First-principles data

WMoN2 (P-3m1) | PET-OMat-S (machine-learned potential) | formation energy -0.4 eV per atom
PbNbVO6 (R3) | PBE+U | volume 14 Å³ per atom
PbSiGe₂ (R3m) | SevenNet-0 (machine-learned potential) (remark: doubtful: it relaxed to a cell whose proportions differ from the given one's by over 8%; without LO-TO splitting) | highest zone-center phonon 336 cm⁻¹
NbWMo (Fmm2) | GGA-PBEsol | density of states within about 0.2 eV of the Fermi level 0.485 states/eV per atom | mean Fermi velocity 8.062 10⁵ m/s
beta-InSe, (0001) in-plane biaxial strain of -3% | PET-OMAD-S+D3(BJ) (machine-learned potential) | volume 26 Å³ per atom
ScRh (Pm-3m), on the lattice of YRh | DFT-LDA | Poisson's ratio (Hill average) 0.294 | longitudinal speed of sound in a polycrystal 4.094 km/s | transverse speed of sound in a polycrystal 2.210 km/s | elastic Debye temperature 276.2 K; vs experiment: unstrained ScRh (CsCl type, Pm-3m): Debye temperature = 409 K (calorimetric, extrapolated to 0 K)
Pt2GeSi (Pm), on the lattice of Ni2GeSi | GGA-PBE | mean distance to the nearest neighbour 2.350 Å | mean distance from the Pt site to its first shell of neighbours 2.522 Å
In₅Ga₃N₈ (Cmm2) | PET-MAD-S 1.6 (machine-learned potential) | volume 14 Å³ per atom